DFT results

[r²SCAN] triclinic CoMoN3Sr (space group P-1): computed lowest direct bandgap = 0.26 eV